DFT results

ZrPtCuSn in F-43m by rev-vdW-DF2 -> density of electronic states g(E) within roughly 0.2 eV on either side of the Fermi level 0.417 states/eV per atom, mean Fermi velocity ⟨v_F⟩ 5.595 10⁵ m/s